{"formula": "bare Si(100), with buckled dimers (p(2×2))", "case": "one impact of a neutral 5 eV H atom, incident along the normal, aimed at a point 0.1 Å from the highest Si atom, on a line that passes 0.10 Å from Si at the top and 1.82 Å from Si 1.4 Å below the top, slab at 0 K", "xc": "r2SCAN molecular dynamics", "remark": "one trajectory, not a mean", "max. H depth relative to the highest host atom (positive below, negative above) [Å]": -0.90, "minimum over time of the distance from the projectile to the nearest Si atom [Å]": 0.91, "maximum Si recoil energy in the slab [eV]": 1.05}
{"formula": "uncovered Mo(110) substrate", "case": "one impact of a neutral 5 eV H atom, 0° off normal, aimed 0.1 Å from the uppermost Mo, initial line of flight 0.10 Å from top Mo and 1.47 Å from Mo at depth 2.1 Å, T_sub = 0 K", "xc": "r2SCAN molecular dynamics", "remark": "one trajectory, not a mean; leaves out the loss to the electrons, which may be larger", "max. H depth relative to the highest host atom (positive below, negative above) [Å]": -1.06, "minimum over time of the distance from the projectile to the nearest Mo atom [Å]": 1.07, "maximum Mo recoil energy in the slab [eV]": 0.23}